When a neutral Fe-on-Co antisite in Fe3Co2Ni in P4/mmm (24-atom cell) is calculated with LDA, the average outward movement of the atoms coordinating the defect site is 0.000 Å and the maximum host-atom displacement Δr_max is 0.020 Å. We ran r2SCAN on neutral antisite Na on the Ca sublattice in Na3CaLuSe4 in P-43m (36-atom supercell, elemental reference states) (remark: doubtful: it includes the strain energy of another functional's geometry) and found that its defect formation energy is 2.23 eV. We ran PBE on a (110) slab of zirconium silicate in I41/amd (9.4 Å thick film) and found that its VBM depth below vacuum is 7.79 eV. We ran PBEsol on the neutral O self-interstitial in Cu2ScAlO4 in P2/m (32-atom supercell, elemental reference states) and found that its defect formation energy is -0.33 eV. We ran PBE+D3(BJ) on a 2D slab of 3R-tantalum carbosulfide in R-3m (1-layer) and found that its cleaving energy is 0.63 J m-2. We ran PET-MAD-S 1.6 (machine-learned potential) on Sc2PBr2Cl in Pmmm and found that its Voigt–Reuss–Hill shear modulus is 39.40 GPa, its Young's modulus (Voigt–Reuss–Hill average) is 97.83 GPa, its highest Gamma-point phonon wavenumber of the calculated cell is 246.4 1/cm and its E_mix (ref. Sc2PBr3 and Sc2PCl3, both P4/mmm) is 23.41 meV per atom. When a neutral Sn interstitial in CoSn2 in I4/mcm (24-atom cell, Sn-rich) is calculated with PBE, the defect formation energy is 4.65 eV. When SnSi5Ge5C in Cm is calculated with PET-OMat-S (machine-learned potential), the Voigt–Reuss–Hill shear modulus is 52.09 GPa, the Young's modulus (Voigt–Reuss–Hill average) is 127.4 GPa, the highest Gamma-point phonon wavenumber of the calculated cell is 709.3 1/cm, the E_mix (ref. SnSi5Ge6 and SnSi5C6, both Cm) is 89.22 meV per atom, the isotropic Poisson ratio (VRH) is 0.223 and the empirically estimated Vickers hardness is 7.866 GPa. We ran PBE+D3(BJ) on a (110) slab of 3C-silicon carbide (H-terminated 13.9 Å slab) and found that its VBM depth below vacuum is 5.06 eV. When a neutral vacant Mg site (6-fold site) in magnesium phosphide in P-3m1 (in the magnesium-rich limit, using a cell of 30 atoms) is calculated with PBEsol (remark: doubtful), the defect formation energy is 3.37 eV. When the (100) surface of beta-AgMgSb in P4/nmm (4.5 Å film) is calculated with PBE, the VBM depth below vacuum is 3.53 eV. We ran PBE on a (11-20) slab of scandium phosphide in P63/mmc (9.2 Å thick film) (remark: doubtful: it includes the strain energy of another functional's geometry) and found that its γ_surf is 1.53 J m-2.